Calculated properties

- near-interface Si DB (three O back bonds) in nitrided SiO$_{2}$ on Si(001), 5.8 Å into the amorphous SiO2 from interface 1, total charge 0, reaction: Si• + H2 → Si-H + H: LC-ωPBE (remark: one path at one site in one model; the same calculation in HSE06 missed its lab check) E$_{a}$,fwd 0.44 eV, reverse energy barrier 0.31 eV, reaction energy, ΔE 0.13 eV
- unsupported 6-cation-layer HfO$_{2}$ (100) slab cleaved from the cubic Fm-3m phase, clean surface, symmetry-constrained: r²SCAN+rVV10 (remark: not checked against measurements; keeps its phase only while its symmetry is held) effective coordination number in cation layer 1 from the surface, averaged over both faces 5.3, effective coordination number in cation layer 2 from the surface, averaged over both faces 7.7, effective coordination number in cation layer 3 from the surface, averaged over both faces 7.9
- COS on clean RuAl(110), intact molecule, surface coverage 1.00 nm^-2: rev-vdW-DF2 (remark: at best metastable, as a reacted form is lower in r2SCAN+rVV10) shortest bond from adsorbate C to surface Ru 2.00 Å
- glassy In$_{2}$O$_{3}$, In atom (bonded to 5 O at 2.05 to 2.37 Å), defect-free, melt-quenched sample 4: LAK on r²SCAN geometries (remark: such values missed their lab check, which had only other elements; a learned potential made the glass) C_Q (e²qQ/h) of ¹¹⁵In -323 MHz
- Ru(cymene)(tmm) adsorbed on Ru(0001) precovered with 5.0 H per nm², 1.59 nm² cell, cymene: p-cymene, tmm: trimethylenemethane: rev-vdW-DF2 (remark: this method missed its lab check on clean surfaces; the search may have missed a lower arrangement of the layer) adsorption energy (negative values indicate binding) -1.64 eV, coverage-induced change in adsorption energy from the clean surface (positive if weaker) 0.16 eV
- CH3CHCHC adsorbed on Rh(211): optB88-vdW//rev-vdW-DF2 (remark: the same calculation in rev-vdW-DF2 missed its lab check) formation energy (reference species: CH$_{4}$(g), H$_{2}$(g)) 2.64 eV
- isolated H⁰–Cl⁰ atom pair, energies in the center-of-mass system, collision at zero impact parameter, lowest state found: scalar-relativistic CCSD(T) (remark: not checked against measurements) minimum interatomic separation R$_{min}$ in a collision at 1 eV 0.883 Å, minimum interatomic separation R$_{min}$ in a collision at 3 eV 0.842 Å, minimum interatomic separation R$_{min}$ in a collision at 10 eV 0.745 Å, minimum interatomic separation R$_{min}$ in a collision at 30 eV 0.605 Å, minimum interatomic separation R$_{min}$ in a collision at 100 eV 0.4148 Å, minimum interatomic separation R$_{min}$ in a collision at 300 eV 0.2433 Å
- H-adsorbed NiAl(110) (θ = 1.1 H/nm², initially adsorbate-free surface), removal of one surface atom as Ni(g), 0.92 nm² slab cell: r²SCAN+rVV10 (remark: not checked against measurements; an upper bound) removal energy at the easiest site found, with any ligands taken from the surface 5.79 eV
- amorphous Si$_{46}$N$_{32}$C$_{26}$H$_{28}$ (SiCN:H, [H] = 21 at.%), reaction Si-N + H2O → Si-OH + H-N of one molecule with one Si-N bond, lowest obtained in a survey of bonds of the same type: r²SCAN+rVV10 (remark: this method missed its lab check on reaction energies; the glass is a bond-switching model; this glass's gap and easiest reactions may be those of defects) energy of the product minus that of the free molecule plus the empty glass -1.79 eV
- amorphous InGaZnO$_{4}$ surface with an OH density of 6.9 nm⁻², reaction O-SnMe(NMe2)2* + H2O → O-SnMe(NMe2)(OH)* + HNMe2 (co-reactant's ligand exchange; following O-H* + SnMe(NMe2)3 → O-SnMe(NMe2)2* + HNMe2; the grafted Sn is bonded to two O of the surface), in-plane supercell area 1.16 nm²: r²SCAN+rVV10 (remark: this method missed its lab check on barriers; a higher saddle may lie on the way; one patch of a glass that a learned potential made) energy barrier measured from the adsorbed state 0.59 eV, ΔE$_{TS}$ with reactants at infinite separation as reference -0.36 eV, reverse activation energy from the adsorbed products 0.55 eV, maximum uphill energy along the full pathway through desorption, from any state to any later one 0.62 eV
- the reaction Al(Me-amd)I2* → Al(Me-amd)I* + I* on Al/Sc-terminated Al3Sc(111), Me-amd: N,N'-dimethylacetamidinate: RPBE//rev-vdW-DF2 transition-state level on the energy profile, with the gas-phase reactant as zero -0.24 eV
- the gas-phase dissociative electron attachment e⁻ + Bi(SiH3)3 → Bi(SiH3)2⁻ + SiH3: B2GP-PLYP-D3(BJ)//ωB97X-D3(BJ) (remark: not checked against measurements) E$_{th}$ (thermochemical, 0 K) 0.46 eV
- gas-phase dissociation SnMe3(OH)⁺ → SnMe3 + OH⁺: ωB97M-V//ωB97X-D3(BJ) (remark: not checked against measurements) dissociation energy at 0 K 8.21 eV
- 4H-SiC (P6$_{3}$mc, no. 186), O interstitial (O$_{i}$), 4H polytype, charge -1, spin 1/2, about Cs symmetry, nucleus: C with 4 Si at 1.88 to 1.89 Å, 4.47 Å from the atom with the most spin, mean of 2 alike: r²SCAN on HSE06 geometries (remark: this charge is never the stable one; probably depends on the cell's size) N↑ − N↓ in the atom's Voronoi cell 0.013 electrons
- Ir(111) with a quarter monolayer of O adsorbed at fcc hollows in a (2×2) pattern, C atom (in CO; bonded to O, and to O of the surface) of reacted dicobalt hexacarbonyl tert-butylacetylene (split into C10H10Co2O4 (on Ir), CO (on Ir and O) and CO2 (with O from the slab, with no bond to the surface)), coverage = 0.98/nm2: RPBE ΔSCF on r²SCAN+rVV10 geometries (remark: its lab check passed, but had no case like this; other products may be lower) E$_{B}$(C 1s) (E$_{F}$ = 0, calibrated to one experimental line) 288.64 eV
- HfZrO$_{4}$ (Pc, no. 7), H–F defect pair (H$_{i}$–F$_{O}$), ordered alloy, lowest-energy configuration for each charge state: HSE06 hybrid DFT (remark: not checked against measurements) relaxation volume for q = -2, E$_{F}$ at the VBM 6.9 Å³, relaxation volume in charge state -2 with the Fermi level at the conduction band minimum 3.4 Å³, rate of change of the formation energy with equibiaxial tensile strain in (001), charge -2, Fermi level at the top of the valence band -38 meV/%, formation energy strain slope, uniaxial tension ∥ [100], q = -2, E$_{F}$ − E$_{VBM}$ = 0 46 meV/%
- bare W(110) slab, reaction C4H10O3P* + H2O → BuPO3H2 + OH* at a full inhibitor layer of butylphosphonic acid (bound by BuPO3H2 → PC4H10O3* + ½ H2; 5.4 per nm²), in-plane cell area 1.48 nm²: r²SCAN+rVV10 (remark: this method missed its lab check on layers' densities and losses; other bonds change too) adsorbed-product state energy with respect to the isolated reactants 0.43 eV, reaction energy from the separated reactants to the separated products 1.85 eV, energy required to desorb the gaseous product 1.42 eV
- Al at the Σ11 (332)[1-10] symmetric tilt grain boundary in fcc Cu, 0.83 solute atoms per nm²: GGA-PBEsol (remark: the same calculation in r2SCAN missed its lab check) E$_{seg}$ at the most stable site (reference: most stable site in bulk Cu, negative = bound) -0.16 eV
- non-polar orthorhombic (Pbcn) HfO2 with uncompensated vacancies on 3.12% of the O sites, Hf$_{32}$O$_{62}$ supercell in its lowest-energy orientation, clamped to the 0% biaxially strained (001) plane of the polar phase: DFT-LDA (remark: not checked against measurements) smallest pseudocubic lattice constant 4.974 Å, intermediate pseudocubic lattice parameter 5.182 Å, longest pseudocubic lattice parameter 5.517 Å
- gas-phase dissociative ionization e⁻ + ZnEt(NHMe) → Zn(NHMe) + C2H5⁺ + 2 e⁻: PBE0-D3(BJ)//ωB97X-D3(BJ) (remark: not checked against measurements) E$_{th}$ (thermochemical, 0 K) 11.00 eV
- bare Co(0001), reaction MoO2Cl2 → MoO2Cl* + Cl* at a full inhibitor layer of (dimethylamino)trimethylsilane (bound by SiMe3(NMe2) → SiC5H14N* + ½ H2; 2.0 per nm²), 1.47 nm² cell: optB88-vdW//r²SCAN+rVV10 (remark: not checked against measurements) adsorbed-product state energy with respect to the isolated reactants -2.80 eV
- Ta(NH$_{2}$)$_{2}$⁺ + NH$_{2}$⁻ channel in the electron-impact ion-pair dissociation of gas-phase Ta(NH$_{2}$)$_{3}$: B2GP-PLYP-D3(BJ)//ωB97X-D3(BJ) (remark: not checked against measurements; a ground state's spin is unsure) E$_{th}$ (thermochemical, 0 K) 10.07 eV
- Ta$_{3}$N$_{5}$ (Cmcm, no. 63), Ru replacing Ta (RuTa), site 8f (6 × N, mean bond length 2.09 Å): r2SCAN meta-GGA (remark: this charge state isn't settled) Q$_{Bader}$(Ru), q = +1 1.76 e
- α-Al$_{2}$O$_{3}$ (R$\bar{3}$c, no. 167), H–Cl defect pair (H$_{i}$–Cl$_{O}$), charge 0, C1 symmetry, local vibrational mode: the 3rd highest of 3, a bend or wag of H across its bonds to Al and Al: r2SCAN meta-GGA fractional contribution of the defect's hydrogen atom to the kinetic energy of the mode 0.93, vibration angle of the defect's H atom with respect to the c-axis 89 °